formula & space group & system & theory & remark & result \\
\hline
Sc6Bi4SeS & C2/m, monoclinic & - & HSE06 hybrid DFT & - & average DOS within approximately ±0.4 eV of the Fermi level 0.346 states/eV per atom; ω_max(Γ) of the simulation cell 263.5 cm^-1 \\
CrB-type ScSi & - & - & mBEEF & - & average DOS within approximately ±0.4 eV of the Fermi level 0.489 states/eV per atom \\
W2Ru6Al3Ga & I4mm, tetragonal & - & DFT (PBEsol) & - & average DOS within approximately ±0.4 eV of the Fermi level 0.547 states/eV per atom \\
Ge-I & - & - & GFN1-xTB (tight binding) & - & average DOS within approximately ±0.4 eV of the Fermi level 0.060 states/eV per atom \\
HfMoGe & Pnma, orthorhombic & - & HSE06 hybrid DFT & - & average DOS within approximately ±0.4 eV of the Fermi level 0.328 states/eV per atom \\
TiPtNiZn & F222 & - & WC & doubtful: the average over energy may be far from the value at the Fermi level itself, and can even change the other way & average DOS within approximately ±0.4 eV of the Fermi level 0.687 states/eV per atom \\
Hf2TiPt9 & P-3m1, trigonal & - & MS-B86bl & - & average DOS within approximately ±0.4 eV of the Fermi level 0.386 states/eV per atom \\
Ti2O3 & C2/m & - & DFT (PBEsol) & - & average DOS within approximately ±0.4 eV of the Fermi level 0.473 states/eV per atom \\
Ti6Nb4CoPd & I4/mmm, tetragonal & - & LDA (VWN) & - & average DOS within approximately ±0.4 eV of the Fermi level 1.256 states/eV per atom \\
Sc4BiAs2Te & Cmmm & - & r2SCAN meta-GGA & - & average DOS within approximately ±0.4 eV of the Fermi level 0.320 states/eV per atom; ω_max(Γ) of the simulation cell 273.3 cm^-1; ΔH_mix relative to Sc4Bi3Te (Cmmm) and Sc4As3Te (Cmmm) 88.70 meV/atom \\
Ti3C2V & P63/mmc & - & DFT (PBEsol) & - & average DOS within approximately ±0.4 eV of the Fermi level 0.734 states/eV per atom; G_Hill 60.62 GPa; Young's modulus (Voigt–Reuss–Hill average) 162.6 GPa; elastic stiffness constant C11 312.5 GPa; elastic stiffness constant C12 174.9 GPa; elastic stiffness constant C13 83.91 GPa \\
Zr8Co2NiPt & P422, tetragonal & - & MS-PBEl & - & average DOS within approximately ±0.4 eV of the Fermi level 1.194 states/eV per atom \\
MoPdSe4 & P21/c & - & DFT (PBEsol) & - & average DOS within approximately ±0.4 eV of the Fermi level 0.569 states/eV per atom; G_Hill 55.80 GPa; Young's modulus (Voigt–Reuss–Hill average) 144.4 GPa; ω_max(Γ) of the simulation cell 243.4 cm^-1; VRH Poisson's ratio 0.294; longitudinal sound velocity vl (polycrystalline) 5.033 km/s \\
ZnHgAl & P4/nmm, tetragonal & - & r2SCAN meta-GGA & doubtful & average DOS within approximately ±0.4 eV of the Fermi level 0.285 states/eV per atom \\
Sn5Si7 & Cm, monoclinic & at 1.5 GPa & DFT (PBEsol) & - & average DOS within approximately ±0.4 eV of the Fermi level 0.136 states/eV per atom \\
NbWSi & Pnma, orthorhombic & on the lattice of HfWSi & HISS & - & average DOS within approximately ±0.4 eV of the Fermi level 0.476 states/eV per atom \\
Ni2CuAl3 & P2/m, monoclinic & - & MS1 & - & average DOS within approximately ±0.4 eV of the Fermi level 0.297 states/eV per atom \\
CuAgHgSnSe2Te2 & C2, monoclinic & - & SOGGA & - & average DOS within approximately ±0.4 eV of the Fermi level 0.168 states/eV per atom \\
La2Co3Ni & R-3m & - & r2SCAN meta-GGA & doubtful: it relaxed to a cell whose proportions differ from the given one's by over 8% & average DOS within approximately ±0.4 eV of the Fermi level 0.615 states/eV per atom; spin polarization near the Fermi level -22.52 %; G_Hill 29.82 GPa; Young's modulus (Voigt–Reuss–Hill average) 80.21 GPa; elastic stiffness constant C11 155.4 GPa; elastic stiffness constant C12 93.70 GPa \\
Cu2VTeS3 & Cm, monoclinic & - & HSE06+D3(BJ) & - & average DOS within approximately ±0.4 eV of the Fermi level 0.291 states/eV per atom; ΔH_mix relative to Cu2VS4 (P-42m) and Cu2VTe4 (P-42m) -32.41 meV/atom \\
Hf2TiS3Se2Te & Cm, monoclinic & - & r2SCAN+SOC & - & average DOS within approximately ±0.4 eV of the Fermi level 0.285 states/eV per atom \\
TiNb2 & I4/mmm, tetragonal & - & DFT (PBEsol) & doubtful: it relaxed to a cell whose proportions differ from the given one's by over 8% & average DOS within approximately ±0.4 eV of the Fermi level 1.562 states/eV per atom \\
CoNi5Mg2C2 & I4/mmm, tetragonal & - & r2SCAN meta-GGA & doubtful: the cells may be in different spin or electronic states, so their differences needn't come from the stated change & average DOS within approximately ±0.4 eV of the Fermi level 0.549 states/eV per atom; ΔH_mix relative to Co3MgC (Pm-3m) and Ni3MgC (Pm-3m) -14.77 meV/atom \\
TaMnIr2 & P4/mmm, tetragonal & - & DFT (PBEsol) & - & average DOS within approximately ±0.4 eV of the Fermi level 0.749 states/eV per atom; spin polarization near the Fermi level -30.58 %; largest on-site spin moment 2.062 μ_B \\